Simulation summary

* monoclinic W$_{2}$NdKO$_{8}$ (C2/m, No. 12): HSE06, of the electrons alone, at long wavelengths birefringence 0.056, refractive index 1.907 [expt.: W2NdKO8 (C2/c): refractive index 1.857 (at 589 nm)]
* rhombohedral AlCdSbTe (R3m, No. 160): r²SCANh, of the electrons alone, at long wavelengths birefringence 0.052, refractive index 2.919
* tetragonal BeZn$_{3}$S$_{4}$ (I$\bar{4}$2m, No. 121): r²SCAN, of the electrons alone, at long wavelengths birefringence 0.007, refractive index 2.308
* Ti2Si2O7 (C2/m): HSE06, on the structure from r²SCAN, of the electrons alone, at long wavelengths birefringence 0.074, refractive index 1.843
* tetragonal Al$_{3}$AgAs$_{2}$Te$_{2}$ (P$\bar{4}$m2, No. 115): HSE06, of the electrons alone, at long wavelengths birefringence 0.045, refractive index 2.779
* orthorhombic Ti$_{3}$GeO$_{8}$ (C222, No. 21): HSE06, of the electrons alone, at long wavelengths birefringence 0.010, refractive index 2.196
* monoclinic ZrLi$_{11}$Sb$_{5}$ (Cm, No. 8): r²SCAN, of the electrons alone, at long wavelengths birefringence 0.138, refractive index 3.062
* Cu11V6O26 (P-1): PBEsol+U, on the structure from r²SCAN+U, of the electrons alone, at long wavelengths birefringence 0.174, refractive index 2.395
* tetragonal HfO$_{2}$ (P4$_{2}$/nmc, No. 137): r²SCAN, of the electrons alone, at long wavelengths birefringence 0.109, refractive index 2.175 [expt.: HfO2 (phase not stated): refractive index 2.08 (at 480 nm)]
* tetragonal TiSrN$_{2}$ (P4/nmm, No. 129): r²SCAN, of the electrons alone, at long wavelengths birefringence 0.179, refractive index 2.694
* TiV2O7 (Pa-3): r²SCAN, of the electrons alone, at long wavelengths birefringence 0.000, refractive index 2.204
* tetragonal Zr$_{2}$SrBaO$_{6}$ (P4/mmm, No. 123): r²SCANh, of the electrons alone, at long wavelengths birefringence 0.000, refractive index 2.038
* rhombohedral AlAuSiO$_{4}$ (R3c, No. 161): r²SCAN, of the electrons alone, at long wavelengths birefringence 0.078, refractive index 1.591
* monoclinic MoY$_{2}$O$_{6}$ (C2/c, No. 15): r²SCAN+U, of the electrons alone, at long wavelengths birefringence 0.077, refractive index 2.088
* cubic double perovskite NbAlSr$_{2}$O$_{6}$: r²SCANh, of the electrons alone, at long wavelengths birefringence 0.000, refractive index 2.014
* orthorhombic FeLa$_{3}$O$_{6}$ (Cmc2$_{1}$, No. 36): HSE06, on the structure from r²SCAN, of the electrons alone, at long wavelengths birefringence 0.036, refractive index 2.000